The removal of one surface atom as SiBr4(g) on Si(111), with one H on each top Si atom, after replacing 5.2 H per nm² by Br (1.15 nm² cell) was studied in HSE06//r2SCAN+rVV10 (remark: not checked against measurements; an upper bound), where its removal energy (at the easiest site found, with any ligands taken from the surface) equals 6.51 eV.